Calculated properties

Within ωB97M-V//ωB97X-D3(BJ), gaseous Fe(CO)3(PH3)⁺ (doublet, cation of: tricarbonyl(phosphine)iron) (remark: a ground state's spin is unsure) is found to have an electronic energy of the quartet relative to the doublet of -0.10 eV. gaseous TiCp(OMe)3 (name: (cyclopentadienyl)trimethoxotitanium) was studied in binary-encounter-Bethe (BEB) theory on Hartree-Fock orbitals with an ωB97M-V threshold (remark: not checked against measurements; Hartree-Fock's electronic state may differ from DFT's), where its peak total electron-impact ionization cross section equals 26.0 Å² and its electron energy at the peak of the ionization cross section equals 82 eV. Within PBEsol ΔSCF on r²SCAN+rVV10 geometries, a surface Mo atom (bonded to O and 10 Mo, and to Cl of the adsorbate; 1.1 Å below the adsorbate-free surface's top heavy atom; one of 3 alike) beside intact adsorbed TiCl4 on 0.5 ML O(3-fold hollow)/Mo(110)-(2×1) (coverage 0.89 per nm²) (remark: its lab check passed, but had no case like this; partly dissociated, with a bond stretched by over 18%; at best metastable, as a reacted form is lower) is found to have a core-level Mo 3d5/2 binding energy (from the Fermi level, calibrated to one measured line) of 228.05 eV and a core-level Mo 3d5/2 binding-energy shift (relative to the substrate's own line) of 0.15 eV. the cleavage of the B–O bond in the borosilicate glass model cluster B(OH)₂-OSi(OH)₃ by aqueous NH₃ (3 further explicit waters, etchant at 1 mol/L, associative path) was studied in ωB97M-V/SMD//B3LYP-D4 (remark: this method missed its lab check), where its electronic energy of the reactant complex relative to the separated reactants equals -53.7 kJ/mol, its electronic energy of the first transition state relative to the separated reactants (B-N forms) equals -28.4 kJ/mol, its electronic energy of the first intermediate relative to the separated reactants (adduct) equals -76.9 kJ/mol, its electronic energy of the second transition state relative to the separated reactants (3 H transfers) equals 12.2 kJ/mol, its electronic energy of the second intermediate relative to the separated reactants (adduct) equals -2.9 kJ/mol and its electronic energy of the third transition state relative to the separated reactants (B-O breaks) equals 20.3 kJ/mol. Within r²SCAN on r²SCAN+rVV10 geometries, the reaction Si-H + HCl → Si-Cl + H2 of one molecule with one Si-H bond in amorphous hydrogenated silicon carbonitride (a-SiCN:H) containing 39 at.% hydrogen (Si₃₆N₂₂C₂₈H₅₄ model) (mean over 3 typical bonds) (remark: the same calculation in r2SCAN+rVV10 missed its lab check on reaction energies; the glass is a bond-switching model) is found to have a reaction energy (from the free gas and the empty glass, with the by-product removed to the gas, negative if favourable) of -0.81 eV. one Al atom on free-standing monolayer 1H-MoS2 with a 21.8° tilt boundary of pentagons and heptagons, with S-S bonds was studied in r²SCAN+rVV10 (remark: this method missed its lab check; the highest hop lies on one face, not in the crossing), where its energy relative to the free atom (at the transition state for passing through) equals -2.42 eV, its energy relative to bulk Al (at the transition state for passing through) equals 1.31 eV and its energy relative to an adatom on the pristine sheet (at the transition state for passing through) equals -0.85 eV. gaseous SnCl3(StBu) (name: (tert-butanethiolato)trichlorotin) was studied in ωB97X-D3(BJ), where its Hirshfeld charge on the Sn atom equals 0.50 e, its Hirshfeld charge on each Cl atom equals -0.17 e and its Hirshfeld charge on the tert-butanethiolato ligand equals 0.01 e. PH₃/TiN(100), clean surface (coverage 0.86 per nm², intact) was studied in vdW-DF2 (remark: the same calculation in r2SCAN+rVV10 missed its lab check), where its adsorption energy (negative if bound) equals -0.49 eV. An unsupported (001) film with a thickness of 0.62 nm, made of Ru₂Si (space group No. 62) (10 atomic layers, both faces Si-terminated and cut 0.24 Å above the next Ru layer) was studied in r2SCAN, where its density of states at the Fermi level equals 0.593 states/(eV atom). an isolated pair of neutral Mn and As atoms (lowest electronic state found, spin-unrestricted) was studied in scalar-relativistic LDA (remark: unlike r2SCAN's), where its net number of unpaired spins (1 Å apart) equals 0.00, its net number of unpaired spins (1.4 Å apart) equals 2, its net number of unpaired spins (1.5 Å apart) equals 2, its net number of unpaired spins (1.6 Å apart) equals 2 and its net number of unpaired spins (1.8 Å apart) equals 2. Within HSE06, the nitrogen vacancy complexed with nitrogen-site arsenic in GaN (charge 0, spin 1/2, about Cs symmetry, nucleus: Ga with 2 N at 1.96 to 1.97 Å, 1 As at 2.31 Å and 1 Ga at 2.61 Å, 3.15 Å from the atom with the most spin) (remark: the isotropic part lacks core polarization) is found to have an isotropic ⁶⁹Ga hyperfine coupling a of 1053 MHz and an axial ⁶⁹Ga hyperfine coupling b (A∥ = a + 2b) of 33.6 MHz. An O atom (bonded to 1 In, 1 Ga and 1 Zn; 3.18 Å from the defect) at an O vacancy holding one H (charge +1; as H on metal; the missing O was bonded to 3 In and 1 Zn; nearest metals In at 2.1 Å, In at 2.1 Å, In at 2.5 Å, Zn at 2.7 Å and Ga at 3.1 Å) in amorphous InGaZnO4 (cooled at 3 K/ps) was studied in r2SCAN (remark: not checked against measurements; a learned potential made the glass; without the cell's charged background, about 0.2 eV higher per unit of positive charge; with the core hole its sign may differ), where its initial-state O 1s binding-energy shift (relative to its element's mean in the defect-free film) equals -0.14 eV and its initial-state O 1s binding-energy shift (relative to the same atom without the defect) equals 0.01 eV.